## YMgZn₁₀ (Pmmm, no. 47)
r2SCAN results
states at the Fermi level per eV per atom of its element (Y 4d): 0.88
states at the Fermi level per eV per atom of its element (Zn 3d): 0.007

## Mg5Ga2As6 (Pbam)
r2SCAN results
nearest neighbours (Ga–As): 2.45 Å
nearest neighbours (As–As): 2.49 Å
nearest neighbours (Mg–As): 2.66 Å

## Th₂TiN₄ (Cmce, no. 64)
r2SCAN results
field gradient Vzz (Th): -36.4 ×10²¹ V/m²
field gradient's asymmetry (Th): 0.12
quadrupole coupling size (Th): 2741 MHz
highest NQR line (Th): 820 MHz
field gradient Vzz (Ti): 8.46 ×10²¹ V/m²
field gradient's asymmetry (Ti): 0.09

## Hf₄CuGe (I422, no. 97)
r2SCAN results
states at the Fermi level per eV per atom of its element (Hf 5d): 1.29
states at the Fermi level per eV per atom of its element (Cu 3d): 0.20
states at the Fermi level per eV per atom of its element (Ge 4s): 0.010
states at the Fermi level per eV per atom of its element (Ge 4p): 0.23